1. strontium silver telluride (SrAg2Te2) (P-3m1): optB88-vdW average electron effective mass 0.11 m_e
2. Ag2MgGeS4 (P-42m): PBEsol average electron effective mass 0.30 m_e
3. CdTiTeO6 (P312): r²SCAN+rVV10 average electron effective mass 0.51 m_e
4. barium calcium selenide (BaCa3Se4) (P4/mmm): AM05 average electron effective mass 0.38 m_e
5. rubidium potassium sulfide (RbKS) (F-43m): LDA average electron effective mass 0.33 m_e
6. NbNi2PO7 (Cm): PBEsol (remark: not the ground state; doubtful) average electron effective mass 2.01 m_e
7. In2SeS (R3m): LDA average electron effective mass 0.09 m_e
8. indium gallium aluminum nitride (In3GaAl2N6) (P3m1): AM05 average electron effective mass 0.12 m_e
9. strontium calcium oxide (SrCaO4) (C2): HSE06 average electron effective mass 1.06 m_e
10. ZnNa2GeTe4 (I-4): PBEsol+D3(BJ) average electron effective mass 1.17 m_e
11. lead cadmium sulfide (Pb2CdS3) (P-3m1): r2SCAN average electron effective mass 0.28 m_e
12. SnCdNa2Se3S (P1): r²SCAN+D3(BJ) average electron effective mass 0.28 m_e
13. HgB2C8N8 (P-3m1): rVV10 average electron effective mass 1.44 m_e
14. K2ScInI4Br2 (P-1): r2SCAN (remark: doubtful) average electron effective mass 1.13 m_e
15. GaPSiS (P3m1): LDA (remark: doubtful) average electron effective mass 0.30 m_e
16. Sn3Zn4GeN8 (P1): TM average electron effective mass 0.08 m_e